monoclinic Sn4Ni3 (C2/m, #12) by r²SCAN + SOC (remark: not checked against measurements) → electron-phonon coupling strength λ 0.267, xx component of the transport electron-phonon coupling constant λtr (along a) 0.276, λtr along b (yy) 0.275, λtr,zz 0.280, logarithmically averaged phonon energy ħω_log 14.2 meV